Computed values

Task: estimate the ωB97X-D3(BJ) result for the gas-phase ligand exchange WH2Cp2 + AlI3 → WHCp2I + AlHI2.
Answer: distance between the W and H atoms of the reacting bond in the first reactant 1.70 Å, W-H Mayer BO (reacting bond, reactant 1) 0.90, Hirshfeld charge of W in the first reactant 0.17 e, Al–I bond length (reacting bond, second reactant) 2.43 Å, MBO of the reacting Al–I bond in reactant 2 1.29 and Hirshfeld charge of the aluminum atom in the second reactant 0.35 e